First-principles data

| Compound | Symmetry | Case | Functional | Remark | Result |
|---|---|---|---|---|---|
| ordered Hf0.5Zr0.5O2 | Pc, no. 7 | Al_Hf-Ta_Hf, an ordered alloy, in its lowest form at each charge | hybrid DFT (HSE06) | not checked against measurements | relaxation volume in charge state 0 -6.2 Å3; biaxial strain coefficient of the formation energy, (001) plane, tensile strain positive, charge state q = 0 94 meV/%; formation energy change per unit tensile strain under [100] uniaxial stress, defect charge 0 -17 meV/% |
| an O vacancy in amorphous In2O3 (in cells of 150 atoms) | - | Fermi level at the conduction band minimum, against ½O2 | hybrid DFT (HSE06) | a learned potential made the glass; not checked against measurements; some of its traps are shallow in r2SCAN, and may ionise in a larger cell | site-to-site variation (standard deviation) of ΔHf for the defect with charge 0 0.45 eV |
| uncharged 180° domain wall in an NbOI2-type monolayer of NbOClI (Cl above, I below) | - | started within a pair of chains, two walls per 2 cells | r2SCAN+rVV10 | not checked against measurements; the wall may be at a saddle, and functionals differ widely | domain wall formation energy (< 0 when stripe domains are lower in energy) 0.36 meV/Å; maximum polar displacement between domain walls normalized to the single-domain value 0.97 |
| cubic platinum dialuminide | Fm-3m, no. 225 | oxygen diffusing interstitially, under 1 bar each of H2O and H2, as if the solution stayed dilute and no compound formed | PBEsol + harmonic transition-state theory on rescaled r2SCAN geometries and vibrations | not checked against measurements; the lowest interstitial has a host atom off its site, which may take a high barrier to reach; in the undisturbed crystal it would dissolve less, bind to vacancies more strongly and perhaps move faster; reaching this path from the most stable site may cost more; beyond the dilute limit, so only a formal value | log₁₀ of the permeability Φ (atoms m⁻¹ s⁻¹) at 400 °C 12.6; log₁₀ of the permeability Φ (atoms m⁻¹ s⁻¹) at 800 °C 15.7 |
| clean MgO(100) | - | one impact of a neutral 15 eV Ar atom, incident along the normal, aimed at a point 0.1 Å from the middle of the widest gap between the top atoms, on a line that passes 1.40 Å from O at the top and 1.45 Å from Mg at the top, slab at 0 K, at the moment of the greatest force on the projectile | r2SCAN+rVV10 on r2SCAN geometries | not checked against measurements; one trajectory, not a mean | E_pot relative to the resting slab plus the isolated projectile 7.97 eV |
| wurtzite GaN | P63mc | Mn on Ga's site next to Si on Ga's site, charge 0, spin 5/2, about Cs symmetry, nucleus: Mn with 4 N at 2.07 to 2.13 Å, part of the defect and with the most spin | r2SCAN on HSE06 geometries | not checked against measurements | e²Qq/h (⁵⁵Mn) 18.5 MHz |
| reaction of HCl with Al(OH)2(H2O)–SbH2 (model compound for AlSb) that cleaves the Al–Sb linkage in aqueous solution | - | 3 further explicit waters, etchant at 1 mol/L, its parts already together, a path on which the metal first binds the new group | PBE0-D3(BJ)/SMD//B3LYP-D4 | this method missed its lab check; the metal has fewer neighbors than in many solids, so may react far more easily than its film; the metal may hold too few waters; ωB97M-V's barriers on metals are below measured ones | Gibbs free energy of activation ΔG‡ at 25 °C for the greatest climb from the reactants or any previously reached minimum 43.5 kJ mol⁻¹; log10 of the per-bond transition state theory rate in s⁻¹ at 25 °C with 1 M preformed etchant complex 5.2 |
| the aqueous cleavage of the Si-N bond of Si(NHSiH3)3-NH2 (a cluster model of silicon nitride) by H2SO4 | - | 3 further explicit waters, etchant at 1 mol/L, its parts already together, an alternative to the lowest path found, associative path | r2SCAN-D4/SMD//B3LYP-D4 | this method missed its lab check; rough, as a constrained structure stands in for a saddle; ωB97M-V's Si-N barriers are far below those from measured etch rates | Gibbs free energy of activation ΔG‡ at 25 °C for the greatest climb from the reactants or any previously reached minimum 65.9 kJ mol⁻¹ |
| amorphous SiO2 with 4.1 OH per nm² | - | band of the wag of CH2 bonded to C and N (one mode per cell) at the reacting site after the step (O)2Hf(NEtMe)2* + H2O → (O)2Hf(NEtMe)(OH)* + HNEtMe (earlier: Hf(NEtMe)4 binds at O-H and loses NEtMe as HNEtMe, then the grafted group loses NEtMe as HNEtMe to another O-H), 1.5 nm² cell | r2SCAN+rVV10 | one small patch, and a learned potential made the glass; the product may have lower forms | contrib. of named motion to band 69 % |
| zircon (ZrSiO4) | - | P_O | DFT (r2SCAN) | - | Bader charge on P for defect charge state q = +7 3.90 e; Bader charge on P for defect charge state q = +5 2.36 e; Bader charge on P for defect charge state q = +3 0.89 e; Bader charge on P for defect charge state q = +1 -0.39 e; Bader charge on P for defect charge state q = 0 -1.09 e; Bader charge on P for defect charge state q = -1 -1.56 e |
| H-abstraction step Mo((CH3)3CN)2(N(CH3)2)2* → Mo((CH3)3CN)2(CH3NCH2)(N(CH3)2)* + H* on Mo(110) with a CO precoverage of 4.6 per nm² | - | 1.75 nm² cell | rev-vdW-DF2 | - | C-H bond length in the transition state (breaking bond) 1.62 Å; abs(ν_imag) at the TS, rigid slab 905 cm⁻¹; net adsorbate charge at the transition state from Bader analysis -1.44 e; ZPE(TS) − ZPE(reactant state) -0.16 eV |
| cubic iridium | Fm-3m, no. 225 | random substitution of iridium by arsenic, 2.9 per 100 lattice sites | DFT-PBEsol | - | typical nearest-neighbour As–As separation 4.51 Å; typical interatomic distance from arsenic to the closest iridium atom 2.68 Å; typical nearest-neighbour Ir–Ir separation 2.70 Å |
| the reaction SiBr2CH3* → SiBrCH3* + Br* on Si-terminated hexagonal MoSi2(10-11) | - | - | harmonic transition-state theory on rev-vdW-DF2 | this method missed its lab check on barriers; the surface itself rearranges; no saddle, as the path falls straight to the products | log10 of the backward rate constant in site⁻¹ s⁻¹ at 300 °C and unit coverages 4.7 |
| antiferrodistortive strontium titanium trioxide | - | Os_Ti, net spin 2 μB at charge +2 and 3 μB at charge +1 | HISS | depends on the cell's size; may include a distortion of the host itself; such values missed their lab check | Franck–Condon energy EFC in final charge state +2, from the ground-state geometry of initial charge state +1 0.98 eV; Huang–Rhys factor S for relaxation in charge state +2 from the geometry of charge state +1 17; effective phonon energy ħΩ in charge state +2, along the +2/+1 configuration coordinate 51 meV; Franck–Condon energy EFC in final charge state +1, from the ground-state geometry of initial charge state +2 1.01 eV; Huang–Rhys factor S for relaxation in charge state +1 from the geometry of charge state +2 17; effective phonon energy ħΩ in charge state +1, along the +2/+1 configuration coordinate 52 meV |
| monoclinic indium gallium zinc oxide | P2/m, no. 10 | Zn_Ga-V_O, Ga and Zn ordered in rows, charge 0, spin 1/2, on the O site with 2 Ga and 2 Zn at a mean 1.99 Å, about Cs symmetry, nucleus: In with 6 O at 2.15 to 2.23 Å, 3.56 Å from the atom with the most spin, mean of 2 alike | PBEsol on HSE06 geometries | this charge is never the stable one | quadrupolar coupling constant CQ of ¹¹⁵In 178 MHz; integrated spin magnetization in the atom's Voronoi volume 0.004 electrons |
| elementary step Ir(CH2CHCH)* → CH2CHCH* + Ir* on an Si-terminated IrSi(011) slab (lattice setting b < a < c) carrying 15.3 preadsorbed Si per nm² | - | 1.57 nm² cell | rev-vdW-DF2 | this method missed its lab check on clean surfaces' barriers; the surface itself rearranges; the layer is metastable; the barrier may be too low, as DFT didn't follow the whole path | change in apparent activation energy relative to the clean surface, both measured from the gas phase -2.05 eV |
| amorphous In-Ga-Zn oxide (In:Ga:Zn = 2:3:1) | - | Ga atom (bonded to 4 O at 1.85 to 1.87 Å), defect-free, quenched sample 4 | HSE06 on r2SCAN geometries | such values missed their lab check; a learned potential made the glass; the sign means little, as η is near 1 | gallium-71 quadrupolar coupling C_Q 12.4 MHz |
| clean β-Si3N4(10-10) slab | - | Ga atom (in a molecule with no bond to the surface; bonded to 2 C) of intact adsorbed GaMe3, coverage 0.76 per nm² | HSE06 ΔSCF on r2SCAN+rVV10 geometries | its lab check passed, but had no case like this; partly dissociated, with a bond stretched by over 18%; its calibration, in a metal, may not carry over; at best metastable, as a reacted form is lower; less sure, as electrons probably drifted into a level that the hole pulls down; a charge-transfer final state, so the main line may lie higher | binding energy Eb of the gallium 2p3/2 level with respect to the vacuum level of the surface without adsorbates (calibrated to one measured line) 1125.50 eV |
| hexagonal tantalum diboride | P6/mmm, no. 191 | W_Ta | RPBE on r2SCAN geometries | not checked against measurements | heat of solution of tungsten (references: bulk W and bulk Ta) 1.76 eV |
| Sn 2-atom cluster on dimerized Si(100)-(2×1) carrying a single H on every dimer atom | - | unreacted with the surface | rev-vdW-DF2 | the same calculation in r2SCAN+rVV10 missed its lab check; rests on an intact structure that is metastable against reacting with the surface; the flat form isn't level | energy difference between heaped or upright and flat-lying structures (former minus latter) 0.70 eV |
| In_P near the interface of pseudomorphic In0.5Ga0.5As on InP(001) | - | 8.1 Å into the InP from interface 1, at a site bonded to 4 In | hybrid DFT (HSE06) | one site in one model; shallow levels aren't counted | lowest-energy charge state with the Fermi level at the In0.5Ga0.5As valence band edge 1 e; thermodynamically stable charge state at EF = E_CBM in In0.5Ga0.5As -1 e |
| fcc Cu Σ9 (114)[1-10] symmetrical tilt grain boundary with Zr impurity | - | most stable site, one solute atom per 1.08 nm² | DFT (r2SCAN) | - | distance from the Zr solute to the nearest Cu atom 2.64 Å; Q_Bader(Zr solute) 1.58 e; V_Vor(Zr solute) 14.2 Å3 |
| amorphous Ga-Zn mixed oxide with a molar Ga-to-Zn ratio of 2:1 | - | O atom (neighbours Ga at 1.84 Å (which has 4 O), Ga at 1.85 Å (4 O), Ga at 2.10 Å (4 O); 2.41 Å from the defect) at interstitial H (charge -1; as H on metal; nearest metals Ga at 1.6 Å, Zn at 1.8 Å, Ga at 2.9 Å, Ga at 3.2 Å and Zn at 3.2 Å) | LAK on r2SCAN geometries | such values missed their lab check; a learned potential made the glass; usually not the lowest form at this charge | ¹⁷O QCC (C_Q) 5.91 MHz; quadrupole asymmetry parameter η 0.66 |
| TiSi2O6 glass | - | one triplet O2 molecule, at one cell's bottleneck, in a ring of 2 Ti, 4 Si and 6 O atoms, centred 1.97 Å from the nearest atom of the undisturbed glass, closest contact O to O 2.52 Å | r2SCAN+rVV10 | a learned potential made the glass; the search can miss sites where the gas takes an electron or reacts | length of the diffusive jump over the energy barrier 5.9 Å; net displacement of the most displaced host atom in the barrier-crossing event 0.5 Å; single-hop migration barrier from the shallower site (coarser settings) 0.30 eV; single-jump Ea from the more stable side (coarser settings) 0.98 eV |